formula	symmetry	system	functional	result
ZrSnSe4	C2/m	sheet, 1 layer	r2SCAN+rVV10	density of states within about 0.2 eV of the Fermi energy 0.145 states/eV per atom
ZnPt₂Rh	R-3m	(11-20) surface plane, 9.6-Å-thick slab	HISS	magnetic moment 0.5 Bohr magnetons per atom
1T-PdSe₂	-	(11-20) surface plane, 9.4-Å-thick slab	r2SCAN	mean NN distance 2.444 Å; film thickness (nucleus to nucleus) 7.083 Å; minimum atomic pair distance r_min 2.409 Å
Mo6PtGa	Pm-3	neutral Pt vacancy, 32-atom cell	r2SCAN	density of states within about 0.4 eV of the Fermi energy 0.727 states/eV per atom